Calculations on substitutional vanadium on the Zr site in ZrTiZnGa (I-4m2, No. 119) (1 in every 8 substituted) with DFT-PBEsol yield a substitutional energy of 0.77 eV.
Calculations on substitutional S on the C site (S_C) (next to 1 Cr and 5 Mo) in Mo5CrC6 (Imm2, No. 44) (1 in every 12 substituted) with DFT-r2SCAN yield a substitutional energy of 0.16 eV.
With DFT-HSE06, we obtain for substitutional Mo on the Ta site (Mo_Ta) in NaBi2TaO6 (R3, No. 146) (1 in every 4 substituted) a substitutional energy of 3.79 eV.
Calculations on As substituting for Se (site 2 of 4) in Ta2WSe4Te2 (P3m1) (1 in 16) with PET-MAD-S 1.6 (machine-learned potential) (remark: doubtful: it includes the strain energy of another functional's geometry) yield a substitutional energy of 1.45 eV.
Calculations on Ge substituting for Ga (site 2 of 2) in In4Ga3Sb7 (I-4m2) (1 in 6) with vdW-DF2 (remark: doubtful: it includes the strain energy of another functional's geometry) yield a substitutional energy of 0.65 eV.
With DFT-PBEsol, we obtain for substitutional B on the Si site (B_Si) (next to 4 Si) in GeSi2 (Pmna, No. 53) (1 in every 16 substituted) a substitutional energy of 0.68 eV.
With BEEF-vdW, we obtain for Mo substituting for Pt in A15 Nb3Pt (Pm-3n) (1 in 8) (remark: doubtful: it includes the strain energy of another functional's geometry) a substitutional energy of 1.01 eV.
Calculations on substitutional C on the N site (C_N) (site 2 of 4) in ordered Y3Sc0.5Ga0.5N4 (R-3m, No. 166) (1 in every 24 substituted) with DFT-PBEsol yield a substitutional energy of 4.22 eV.
With LAK, we obtain for substitutional Ru on the Al site (Ru_Al) (site 1 of 4) in kyanite (Al2SiO5) (P-1, No. 2) (1 in every 8 substituted) (remark: doubtful: it includes the strain energy of another functional's geometry) a substitutional energy of 6.49 eV.
Calculations on Ge substituting for As (site 1 of 2) in In8N3As5 (I-4m2) (1 in 10) with DFT-HSE06 yield a substitutional energy of 1.36 eV.
Calculations on substitutional La on the Ba site (La_Ba) in Ba2Ti5O9 (P4/mmm, No. 123) (1 in every 4 substituted) with WC (remark: doubtful: it includes the strain energy of another functional's geometry) yield a substitutional energy of -0.70 eV.
Calculations on substitutional Sb on the Ge site (Sb_Ge) in SrLaAuGe (F-43m, No. 216) (1 in every 8 substituted) with DFT-HSE06 (remark: doubtful: it includes the strain energy of another functional's geometry) yield a substitutional energy of -0.81 eV.